DFT results

r2SCAN gives As6Ga8PSb (Cm) a formation enthalpy of -0.42 eV/atom. PBEsol predicts that a neutral Ti interstitial in TiVInC (P63mc) (32-atom cell) has a mean density of states in a window of roughly ±0.4 eV centred on EF of 0.578 states/eV per atom. PBEsol gives the point defect H_i^0 in AlCd3InO6 (R3m) (33-atom cell, μi = μi(pure element)) (remark: doubtful) a defect formation enthalpy ΔHf of -0.34 eV. PET-OMAD-S (machine-learned potential) predicts that Zr2Ti2C3N (R-3m) has a bulk modulus K of 231 GPa. HISS gives the (11-20) surface of Ir2InO6 (P-31m) (7.7 Å film) (remark: doubtful: this k-mesh is coarse for a metal) an E_vac − EF of 6.24 eV. HSE06 predicts that In3Pd2Sr2 (C2/m) has a mean density of states in a window of roughly ±0.4 eV centred on EF of 0.431 states/eV per atom. AM05 predicts that Cl5FLuY (I4mm) has a theoretical band gap of 3.89 eV. HSE06 predicts that a neutral Sr vacancy in SrMg2Pd (Cmcm) (32-atom cell, from the pure elements) (remark: doubtful: it includes the strain energy of another functional's geometry) has a defect formation enthalpy ΔHf of 2.07 eV. HSE06 gives In4MnRh5(101) (P4/mmm) (12.4 Å thick film) a mean density of states in a window of roughly ±0.2 eV centred on EF of 0.252 states/eV per atom, an electron spin polarization in an energy window around EF of 4.46 % and a max. atomic spin moment ms of 4.323 μB. SG4 predicts that the point defect Al_Ga in CuGaGe (F-43m) (1 out of 8) has a mean density of states in a window of roughly ±0.4 eV centred on EF of 0.334 states/eV per atom. r2SCAN+D3(BJ) predicts that FO4Rb3(100) (I4/mmm) (6.1 Å thick film) has a mean density of states in a window of roughly ±0.2 eV centred on EF of 1.707 states/eV per atom. PBEsol gives the (100) surface of Y4CS3 (I4/mmm) (10.8 Å film) a mean density of states in a window of roughly ±0.2 eV centred on EF of 0.279 states/eV per atom. PBEsol predicts that Al2Ba3Ge4(010) (C2/m) (8.7 Å thick film) has a surface energy γ of 0.84 J m⁻². PBEsol predicts that the point defect Sn_In in Au2InZn2 (I4/mmm) (1 out of 5) has an energy of substitution of -0.03 eV. LDA predicts that AlBN2(010) (Pc) (16.9 Å thick film) has an EA of 2.58 eV. PET-MAD-S 1.6 (machine-learned potential) gives the (001) surface of BaCuSi (P213) (6.5 Å film) a surface energy γ of 0.76 J m⁻². LDA predicts that the point defect Cd_Al (site 3 of 3) in AgAl4Au3Sr2 (C222) (1 out of 12) (remark: doubtful: it includes the strain energy of another functional's geometry) has an energy of substitution of 0.55 eV. r2SCAN gives the (100) surface of TiCo5 (Cmmm) (5.2 Å film) (remark: doubtful) a total magnetic moment per atom of 1.25 μB per atom. HSE06 predicts that a thin film exposing the (010) face of GaGe3Ti2 (≈11-Å-thick layer with the outermost Ti substituted by Hf, indices in the ordered crystal's lattice basis) has an E_vac − EF of 4.59 eV. RS-DDH predicts that the point defect Va_Br^0 (site 2 of 2) in Br2ClCs4H (P2/m) (32-atom host supercell) has a theoretical largest energy gap near the Fermi level of 3.129 eV, a theoretical gap between the highest occupied and lowest unoccupied levels of 2.042 eV, a total spin magnetic moment of the cell of 1 μB and a max. atomic spin moment ms of 0.017 μB. LDA predicts that Sn4Cd2Te5S (Cmmm) has a mean density of states in a window of roughly ±0.4 eV centred on EF of 0.205 states/eV per atom. r2SCAN+D3(BJ) gives the point defect Va_Sr^0 in Ba6PdSr2 (Fm-3m) (36-atom cell, μi = μi(pure element)) (remark: doubtful: it includes the strain energy of another functional's geometry) a defect formation enthalpy ΔHf of 0.31 eV. r2SCAN gives the point defect Pd_Pt (next to 12 Pt) in Pt3Ru2 (R-3m) (1 out of 21) an a of 2.726 Å, a c lattice constant of 34.00 Å, an average distance from the dopant site to its 12 nearest neighbors of 2.786 Å and a relative change in volume per atom of -0.126 %. PBEsol predicts that AuIr2Sc4 (R-3m) has a mean density of states in a window of roughly ±0.4 eV centred on EF of 0.566 states/eV per atom. rev-vdW-DF2 predicts that the (001) surface of Hf2TaNbGe2 (Immm) (7.3 Å film) (remark: doubtful: it includes the strain energy of another functional's geometry) has a surface energy γ of 1.94 J m⁻². PBEsol gives Sc2ZrN3 (P-3m1) a wavenumber of the lowest-lying optical phonon at the Brillouin zone centre (negative if imaginary) of 165.6 cm⁻¹. r2SCAN gives the point defect As_Ge (next to 1 Si and 3 Sn) in Ge2Si5Sn7 (R3m) (1 out of 6) an a of 4.277 Å, a c lattice constant of 73.66 Å, an average distance from the dopant site to its 4 nearest neighbors of 2.629 Å and a relative change in volume per atom of 0.506 %. PBE0 predicts that Mg3S2Te4Zn3 (Cm) has a theoretical largest energy gap near the Fermi level of 2.944 eV and a theoretical gap between the highest occupied and lowest unoccupied levels of 2.944 eV. r2SCAN+SOC predicts that a thin film exposing the (110) face of IrYb (ca. 12 Å thick, outermost iridium exchanged for palladium) has a mean density of states in a window of roughly ±0.2 eV centred on EF of 0.463 states/eV per atom. LDA gives MgSSeZn (Pm) an atomic volume of 21.7 Å^3/atom. r2SCAN gives Co3SiTi2(10-10) (P63/mmc) (4.1 Å thick film) a surface energy γ of 2.85 J m⁻². r2SCAN gives CoIr3La2Si4 (P-4m2) an a of 4.086 Å and a c lattice constant of 10.37 Å.